Q: What does r2SCAN+rVV10 with HSE06 band edges give for the cubic Ge (100)/tetragonal GeO2 (100) heterointerface?
A: The valence band offset Ev(Ge) − Ev(GeO2) is 3.32 eV and the conduction band offset Ec(Ge) − Ec(GeO2) is 0.24 eV.
As measured, the interface of Ge with GeO2 has a valence band offset of 3.8 eV (Ge's edge is the higher) and a conduction band offset of 0.6 eV (GeO2's edge is the higher).